At the r²SCAN level, Ag2CuAsO4 (P1) shows a mean atomic volume of 13.5 Å³ per atom.